(11-20) Sr2P surface (R-3m, #166), 8.8 Å thick film | DFT (r2SCAN) | electron affinity: 2.42 eV
(0 1 0) Pb2SeTe surface (Pmn21, #31), 12.6 Å thick film | DFT (r2SCAN) (remark: doubtful: the cell's symmetry or starting geometry may have kept it from a lower structure) | electron affinity: 3.72 eV
(0 1 0) AlLiSe2 surface (Pna21, #33), 16.5 Å thick film | DFT (LDA) | electron affinity: 3.55 eV
SrYAgSTe2 (Cmcm), (010) surface, 7.1 Å film | DFT-PBEsol | electron affinity: 2.73 eV
(0 1 0) Cd4MgSe5 surface (Cm, #8), 6.4 Å thick film | vdW-DF-cx | electron affinity: 3.88 eV
HgGeS, (11-20) film, about 9 Å thick | SOGGA | electron affinity: 4.30 eV
ScLuS2Br2, ultrathin sheet | BEEF-vdW (remark: doubtful) | electron affinity: 4.72 eV
BeTl2SiTe4, (100) film, about 8 Å thick (on the ordered crystal's own axes) | BEEF-vdW | electron affinity: 4.88 eV
(0 1 0) SnSiGe2 surface (Pmc21, #26), 14.2 Å slab, dangling bonds saturated with H | optB86b-vdW | electron affinity: 4.04 eV
SrAuAs (P-6m2), (11-20) surface, 8.9 Å film | r2SCAN+SOC | electron affinity: 3.32 eV
(0 1 0) GaIn2P2As surface (Cm, #8), 8.2 Å thick film | SCAN+rVV10 | electron affinity: 3.87 eV
(1 0 0) BiAgSTe surface (P4/nmm, #129), 4.7 Å thick film | DFT (LDA) | electron affinity: 4.75 eV